magnesium zirconium tin carbide (MgZr4SnC2) in P-6m2, #187 by r2SCAN → E_f -0.71 eV per atom
NiInGa intermetallic in F-43m, #216 by r2SCAN → E_f -0.20 eV per atom
lithium thallium sulfide (LiTlS2) in Pna21, #33 by r2SCAN → E_f -0.76 eV per atom
RbCaICl2 in P4/mmm by r2SCAN+rVV10 → E_f -2.32 eV per atom
La2CoRu2 intermetallic in Immm, #71 by r2SCAN → E_f -0.11 eV per atom
Ba4SbTeI2 in P2/m by r2SCAN+rVV10 → E_f -1.79 eV per atom
Sc5Si2S2 in Cmce, #64 by r2SCAN → E_f -1.33 eV per atom
CaCl3F12 in R3c, #161 by r2SCAN → E_f -1.26 eV per atom